First-principles data

Task: estimate the ωB97M(2)//PBE0-D3(BJ) result for the gas-phase reaction SnH3(NEtMe) → SnH2(NEtMe) + H.
Answer: bond dissociation enthalpy at 298 K 300.3 kJ mol⁻¹

Task: estimate the DFT-r2SCAN result for substitutional N at the O site in a-InGaZnO with In:Ga:Zn = 2:2:1 (at an O site originally bonded to Ga at 1.83 Å, Ga at 1.99 Å, In at 2.14 Å) (remark: a learned potential made the glass; not checked against measurements, and a related check on crystals missed; the RPA puts such levels lower in energy; one site in one model).
Answer: (+1/-1) CTL below the CBM 0.71 eV

Q: What does LAK on r2SCAN geometries give for a Ga atom (neighbours O at 1.83, 1.85, 1.85 and 1.85 Å; nearest metal In at 2.99 Å; 2.72 Å from the defect) at interstitial H (charge 0; as H on metal; nearest metals Zn at 1.9 Å, Ga at 2.7 Å, Ga at 3.0 Å, Ga at 3.2 Å and Zn at 3.4 Å) in amorphous phase of In-Ga-Zn-O with 1:2:1 cation stoichiometry (remark: a learned potential made the glass; the structure isn't a minimum in HSE06; the isotropic part lacks core polarization; this form is never the stable one in HSE06)?
A: The ⁶⁹Ga isotropic HFC constant is -22.9 MHz, the principal ⁶⁹Ga hyperfine coupling constant of smallest magnitude is -21.2 MHz, the ⁶⁹Ga HFC tensor principal value of intermediate magnitude is -23.4 MHz and the principal ⁶⁹Ga hyperfine coupling constant of largest magnitude is -24.3 MHz.

Q: What does HSE06 on r2SCAN geometries give for an O atom (bonded to 2 Ga and 1 Zn; 2.94 Å from the defect) at an O vacancy (charge +2; the missing O was bonded to 1 In, 1 Ga and 2 Zn; nearest metals In at 2.4 Å, Zn at 2.5 Å, Zn at 2.8 Å, Ga at 3.0 Å and Ga at 3.3 Å) in amorphous phase of In-Ga-Zn-O with 1:3:2 cation stoichiometry (remark: such values missed their lab check; a learned potential made the glass)?
A: The oxygen-17 quadrupolar coupling C_Q is -5.47 MHz.

Task: estimate the ωB97M-V//r2SCAN+rVV10 result for the reaction Ga* + 3 F* + 3 CH4(g) → Ga vacancy + Ga(CH3)3(g) + 3 HF(g) at a top Ga atom (originally bonded to 3 F and 2 O) on fluorinated β-Ga2O3(010), with 11.6 F per nm² (1.37 nm² cell) (remark: r2SCAN+rVV10 missed its lab check on which materials etch; the surface is metastable, as it has a lower form).
Answer: overall energy of reaction per atom etched 7.71 eV

Task: estimate the r2SCAN+rVV10 result for an MFM capacitor at V = 0 (film: Pca21 Hf$_{0.5}$Zr$_{0.5}$O$_{2}$ (111), both electrodes: Ru (0001)) (6 cation planes thick, ordered alloy, hcp Ru strained to fit the film, abrupt single-domain model, polarization counted from cubic fluorite, with 1/4 O removed for each outermost cation at its top interface, polarized away from the top interface, at the interface that the polarization points toward) (remark: not checked against measurements).
Answer: N$_{contacts}$/A for Hf(film)–Ru(electrode) 13.3 per nm², length of the shortest contact between hafnium in the film and ruthenium in the electrode 2.98 Å and mean interfacial bond length between film Hf and electrode Ru 3.29 Å

Q: What does PBE0-D3(BJ) give for the gas-phase reaction LaCl2(NHtBu) → LaCl2 + NHtBu?
A: The interatomic distance from lanthanum to the nitrogen atom of the leaving ligand in the reactant is 2.206 Å, the total Wiberg-Mayer bond order to the leaving ligand is 1.16, the compliance-based force constant of the bond that breaks is 211 N/m, the Q$_{Bader}$(L), L = leaving ligand, reactant geometry is -0.59 e and the D$_{e}$ to unrelaxed fragments is 399 kJ mol⁻¹.

Task: estimate the r2SCAN+rVV10 result for a rutile cell of 8 TiO$_{2}$ formula units with 2 Ti replaced with Bi and 1 O atom removed (lowest arrangement found, stress-free, space group Cm) (remark: not checked against measurements).
Answer: relative contribution of O orbitals to the VB edge 0.67, relative contribution of Bi orbitals to the VB edge 0.22, relative contribution of Ti orbitals to the VB edge 0.11, relative contribution of Ti orbitals to the CB edge 0.91 and relative contribution of O orbitals to the CB edge 0.06

Task: estimate the ωB97M-V/C-PCM//B3LYP-D4 result for the aqueous cleavage of the Si-Si bond of SiH(GeH3)2-SiH3 (a cluster model of SiGe) by F⁻ (3 further explicit waters, etchant at 1 mol/L, associative path) (remark: this method missed its lab check).
Answer: ΔG(separated reactants → reactant complex) at 25 °C 50.9 kJ mol⁻¹, Gibbs free energy of the first intermediate (adduct) relative to the separated reactants at 25 °C 41.7 kJ mol⁻¹, Gibbs free energy change at 25 °C from the separated reactants to the second intermediate, with the bond broken and a new group bonded to the central atom 91.6 kJ mol⁻¹, G$_{rel}$ of TS3 (Si–O formation + H transfer, 25 °C, zero at isolated reactants) 104.9 kJ mol⁻¹ and free energy of the product complex with respect to the isolated reactants at 25 °C -29.6 kJ mol⁻¹

Q: What does r2SCAN + SOC + Boltzmann transport with a constant mean free path give for MgZn2-type ZrRu$_{2}$ (r2SCAN structure) (remark: the same calculation in r2SCAN missed its lab check; the mean Hall coefficient's sign depends on the scattering that is assumed)?
A: The low-field ordinary Hall constant at 295 K for a field applied along the a direction (positive if hole-like) is 1.31 ×10⁻¹⁰ m³/C, the ordinary part of the weak-field Hall coefficient at 295 K for H//c (R$_{H}$ < 0 if electron-like) is -2.58 ×10⁻¹⁰ m³/C and the orientationally averaged weak-field ordinary Hall coefficient at 295 K is 0.014 ×10⁻¹⁰ m³/C.

Task: estimate the r2SCAN-D4//ωB97X-D3(BJ) result for the formation of MoH(BH$_{2}$O)Cl$_{4}$ from MoOCl$_{4}$ and BH$_{3}$ via gas-phase addition (remark: not checked against measurements; a species has a lower, rearranged form).
Answer: molar reaction enthalpy Δ$_{r}$H at T = 298 K -30.3 kJ mol⁻¹

Q: What does r2SCAN ΔSCF on r2SCAN+rVV10 geometries give for a C atom (bonded to 3 H and C) of intact adsorbed SiMe3(OEt) on amorphous Al$_{2}$O$_{3}$ surface at a coverage of 7.2 OH per nm² (coverage 0.90 per nm²) (remark: its lab check passed, but had no case like this; one small patch, and a learned potential made the glass; the surface is metastable, as it has a lower form)?
A: The C 1s core ionization energy (relative to the vacuum level of the surface with no adsorbate, calibrated using one experimental peak) is 290.51 eV.

Q: What does r2SCAN + one-dimensional multiphonon theory with HSE06 coupling give for As on O's site in monoclinic HfO2 (space group P21/c) (on the O site with 4 Hf neighbours at a mean 2.20 Å, net spin 0 μB at charge +5 and 1 μB at charge +4, in a metastable form at charge +5) (remark: it has rearranged away from the named sites; one charge is never the lowest (negative U); an unsure charge correction; from an extrapolated curve; other routes probably dominate; such values missed their lab check badly, and real capture can be far faster)?
A: The direct NMP electron capture cross section, 300 K, charge state +5 is 1e-16 cm².

Task: estimate the r2SCAN+rVV10 result for polar orthorhombic ZrO$_{2}$ whose cation sites are 6.25% Gd and 3.12% Ti, with 1.56% of the O sites vacant to compensate (stress-free, one quasi-random Zr29Gd2TiO63 cell, uniform polarization reversal with the polar and spacer layers swapping roles) (remark: 4f levels left out).
Answer: V$_{TS}$ per cation 34.18 Å³ and calculated band gap (at the transition state) 3.18 eV

Task: estimate the DFT-r2SCAN result for Cu$_\text{i}$ migration in hexagonal TiB$_{2}$ (space group P6/mmm, #191) (remark: not checked against measurements; may not be converged with the cell's size).
Answer: dissolution energy of Cu at the rate-limiting saddle point (reference: bulk copper) 9.04 eV

Task: estimate the r2SCAN on PBEsol geometries result for random vacancies on the Nb sublattice of hexagonal NbSi$_{2}$ (space group P6$_{2}$22, #180) (5.8 per 100 lattice sites, or 17% of the Nb sites).
Answer: electronic density of states at the Fermi energy, N(E$_{F}$) 0.29 states/(eV atom)

Q: What does ωB97M(2)//PBE0-D3(BJ) give for the gas-phase reaction Mo(OtBu)6 → Mo(OH)(OtBu)5 + Me2C=CH2 (remark: not checked against measurements)?
A: The one-step activation enthalpy at 298 K is 180.6 kJ mol⁻¹.

Q: What does r2SCAN on a learned potential's geometries give for one additional H atom incorporated in an amorphous Ir$_{45}$Ta$_{55}$ matrix (mean over cells) (remark: a learned potential made the glass; too high, as those sites weren't relaxed in DFT)?
A: The median energy of its other sites above the most stable is 0.90 eV.

Task: estimate the a collision-limit estimate on ωB97M-V//PBE0-D3(BJ) result for the gas-phase reaction MnCl(CO)5 → MnCl(CO)4 + CO (remark: not checked against measurements).
Answer: log₁₀ of the upper-bound high-pressure-limit rate coefficient in s⁻¹ at 200 °C 6.9, log₁₀ of the upper-bound high-pressure-limit rate coefficient in s⁻¹ at 300 °C 8.9 and log₁₀ of the upper-bound high-pressure-limit rate coefficient in s⁻¹ at 400 °C 10.3

Task: estimate the RPBE on rescaled r2SCAN geometries result for the V_Al–O complex in hexagonal Ti$_{2}$AlC (space group P6$_{3}$/mmc, #194) (O next to 3 Ti, including the vacancy's formation, O taken from O2 gas, removed Al referred to the pure element) (remark: not checked against measurements).
Answer: solution energy without ZPE correction -1.11 eV and zero-point-corrected dissolution energy (zero-point term from r²SCAN) -1.08 eV

Q: What does ωB97X-D3(BJ) give for gaseous V(OH)2⁻ (triplet, anion of: dihydroxovanadium) (remark: a ground state's spin is unsure)?
A: The zero point energy (ZPE) is 0.644 eV and the largest harmonic wavenumber is 4052 cm^-1.

Q: What does PW6B95-D3(BJ)//ωB97X-D3(BJ) give for the vapor-phase oxidative addition (OA) step RhCl(CO) + NH$_{3}$ → RhH(NH$_{2}$)Cl(CO) (remark: the same calculation in ωB97M-V missed its lab check on transition metals' reaction enthalpies)?
A: The molar reaction enthalpy Δ$_{r}$H at T = 298 K is -15.5 kJ mol⁻¹.

Q: What does DFT-r2SCAN give for a Zn atom (bonded to 4 O; to 5 O without the defect; 2.56 Å from the defect) at an O vacancy holding one H (charge -1; as H on metal; the missing O was bonded to 1 Ga and 3 Zn; nearest metals Ga at 1.7 Å, Zn at 2.0 Å, Zn at 2.5 Å, Zn at 2.6 Å and Zn at 3.3 Å) in amorphous In-Ga-Zn oxide (In:Ga:Zn = 1:1:4) (remark: such values missed their lab check; a learned potential made the glass; it may ionize in a larger cell; metals trap two of the electrons, and in HSE06 such forms are almost never as stable as charge +1; includes a lasting rearrangement of the glass)?
A: The QCC C_Q for Zn-67 is 27.8 MHz and the EFG asymmetry parameter η is 0.66.

Task: estimate the ωB97X-D3(BJ) result for gaseous CCl⁻ (triplet, anion of: chloromethylidyne radical).
Answer: C-Cl internuclear distance 1.859 Å